Computed values

The recoil ejection of GeF from the surface of clean Ge(100)-p(2×2) buckled-dimer surface after addition of 4.7 F atoms per nm² (GeF group with 3 Ge–Ge bonds to the solid and its Ge at 1.64 Å below the outermost atom, launched as a whole along the outward normal, 1.28 nm² surface cell, T = 0 K) was studied in r2SCAN, where its mean length of its Ge-Ge bonds to the surface before the kick equals 2.48 Å, its pre-kick Ge-F bond length in the group equals 1.76 Å and its sum of Bader charges over the group's atoms prior to recoil equals -0.01 e.